Simulation summary

When Cu1 P1 S3 (P4₂/mnm, no. 136) is calculated with r2SCAN+rVV10, the volume is 26 Å³/atom.
We ran G₀W₀@r2SCAN (with r2SCAN's spin-orbit coupling added) on Cd1 Te2 Zn1 (P4̄m2, no. 115) and found that its theoretical least direct gap by G0W0 with spin-orbit coupling is 1.80 eV and its theoretical excess of the least direct gap over the band gap by G0W0 with spin-orbit coupling is 0.00 eV.